With rev-vdW-DF2, we obtain for SiMe2(NMe2)2 adsorbed on bare Al(111) (coverage 0.91 per nm², intact) a shortest bond from adsorbate N to surface Al of 2.21 Å.